Computed values

- hcp Pd, neutral vacancy (V_Pd), supercell size: 36 atoms, reference: pure elements: PET-OMat-S (machine-learned potential) E_f 1.09 eV [experimental value: Pd (fcc, Fm-3m): vacancy formation energy 1.85 eV]
- MoS₄Ti (space group P-6m2, hexagonal), neutral S vacancy (V_S) (next to 3 Mo), supercell size: 24 atoms, reference: pure elements: optB88-vdW (remark: doubtful: it includes the strain energy of another functional's geometry) E_f 3.52 eV
- ordered GaSe₀.₈₇₅S₀.₁₂₅ (space group P3m1, trigonal), neutral Se vacancy (V_Se) (site 3 of 7), supercell size: 48 atoms, reference: pure elements: PBE+D3(BJ) E_f 2.77 eV
- Bi₂ClLuO₄ (space group P4/mmm, tetragonal), neutral Bi interstitial (Biᵢ), supercell size: 32 atoms, reference: pure elements: r2SCAN (remark: doubtful: it includes the strain energy of another functional's geometry) E_f 4.90 eV
- Al₄CuPt (space group I422, tetragonal), neutral antisite Al on the Pt sublattice (Al_Pt), supercell size: 24 atoms, reference: pure elements: PBE E_f 2.34 eV
- ordered Ge₂.₅Si₀.₅N₄ (space group Pm, monoclinic), neutral Ge vacancy (V_Ge) (site 5 of 5), supercell size: 28 atoms, reference: pure elements: PBEsol E_f 9.35 eV
- Co₂NiSi₅Ti (space group Imm2, orthorhombic), neutral B in an interstitial position (Bᵢ), supercell size: 36 atoms, reference: pure elements: PBEsol E_f 0.92 eV
- zinc-blende GaP (space group F-43m, cubic), neutral antisite Ga on the P sublattice (Ga_P), 32-atom host supercell, Ga-rich regime: PBEsol E_f 1.87 eV
- Al₂InN₆Sc₂Y (space group P1, triclinic), neutral antisite In on the Sc sublattice (In_Sc) (site 1 of 2), supercell size: 36 atoms, reference: pure elements: r²SCAN+D3(BJ) (remark: doubtful: it includes the strain energy of another functional's geometry) E_f 3.65 eV
- MgCuO2 (space group I41/amd), neutral H interstitial, 32-atom cell, from the pure elements: PBE (remark: doubtful: it includes the strain energy of another functional's geometry) E_f 0.37 eV
- ordered Ge₀.₅Si₂.₅N₄ (space group Pm, monoclinic), neutral Li in an interstitial position (Liᵢ), supercell size: 28 atoms, reference: pure elements: PBEsol E_f 1.76 eV
- Ge₂Si (space group Pmn2₁, orthorhombic), neutral Ge vacancy (V_Ge) (next to 4 Si), 24-atom host supercell, Ge-rich regime: PBE (remark: doubtful) E_f 2.46 eV
- alpha-quartz GeO₂, neutral Ge vacancy (V_Ge), 27-atom host supercell, Ge-rich regime: PBEsol E_f 12.07 eV
- BaGeIn₂Si (space group I4mm, tetragonal), neutral antisite Ba on the In sublattice (Ba_In), supercell size: 25 atoms, reference: pure elements: PW91 (remark: doubtful: it includes the strain energy of another functional's geometry) E_f 0.22 eV
- GeSi2N4 (space group Pm), neutral Si vacancy (site 1 of 4), 28-atom cell, from the pure elements: r2SCAN (remark: doubtful: it includes the strain energy of another functional's geometry) E_f 11.80 eV
- zinc-blende SZn (space group F-43m, cubic), neutral H in an interstitial position (Hᵢ), supercell size: 32 atoms, reference: pure elements: LDA E_f 2.34 eV